r²SCAN predicts that Au₂AgNiIn₂ (space group C2) (+1% biaxial strain in the (010) plane) has a longest Au–neighbour distance in the first coordination sphere of 3.098 Å and an out-of-plane strain ε_⊥ for the (010) orientation of -1.151 %.
r²SCAN gives CsKAuP (space group P2₁/m) (at 1 GPa) a longest Au–neighbour distance in the first coordination sphere of 2.401 Å and a ΔV/V_0 of -4.187 %.
r²SCAN predicts that RbKAuAs (space group Ama2) (at 3 GPa) has a longest Au–neighbour distance in the first coordination sphere of 2.494 Å and a ΔV/V_0 of -10.30 %.
r²SCAN gives Au3Zn2Al (space group Cmmm) a longest Au–neighbour distance in the first coordination sphere of 3.265 Å.